DFT results

Fe$_{3}$Ni$_{2}$ (P4/mmm, No. 123) by PBE → lattice constant a 2.500 Å, lattice constant c 18.25 Å
bcc elemental iron (111) surface (Im$\bar{3}$m, No. 229), 10.5 Å thin film by PBEsol (remark: doubtful) → shortest distance between two atoms 2.304 Å
Ga$_{4}$Sb$_{3}$As (P$\bar{4}$3m, No. 215) by PBE (remark: doubtful: it includes the strain energy of another functional's geometry) → energy of mixing from GaAs and GaSb in the F-43m structure 19.15 meV/atom
Si$_{2}$CGe (P$\bar{4}$m2, No. 115), neutral Vac$_{C}$, 32 atoms per supercell, pure elements as reference by PET-OMat-S (machine-learned potential) → formation energy 0.58 eV
ScCo2Si2 (I4/mmm) by SevenNet-0 (machine-learned potential) → volume 13.7 Å³ per atom
Si$_{3}$CGe$_{2}$ (100) surface (I$\bar{4}$m2, No. 119), 7.3 Å thin film by PET-OMat-S (machine-learned potential) → surface energy 0.96 J/m²
TaNbC (P31m, No. 157) by LAK (remark: doubtful: it includes the strain energy of another functional's geometry) → formation energy -0.62 eV per atom
rock-salt LuSe (Fm-3m), (110) surface, 15.9 Å film by PBE+D4 → work function 3.38 eV
PtPdSe$_{2}$S$_{2}$ (P$\bar{1}$, No. 2), Br$_{Se}$ (next to 2 Pt and 1 Se), 25% Br doping by r²SCAN+rVV10 → calculated widest gap near the Fermi level 0.227 eV, calculated gap between filled and empty levels 0.227 eV
Sn$_{2}$SSe (Pmn2$_{1}$, No. 31), Cl$_{S}$, 1/8 substitution by MACE-MPA-0 (machine-learned potential) (remark: doubtful: it includes the strain energy of another functional's geometry) → substitution energy -0.57 eV
InGa$_{3}$S$_{4}$ (P3m1, No. 156), neutral Vac$_{In}$, 32 atoms per supercell, pure elements as reference by LDA (remark: doubtful: it includes the strain energy of another functional's geometry) → formation energy 3.45 eV
Ta$_{3}$HfNbC$_{5}$ (Cm, No. 8) by MACE-MPA-0 (machine-learned potential) → transverse speed of sound in a polycrystal 2.369 km/s, elastic Debye temperature 348.1 K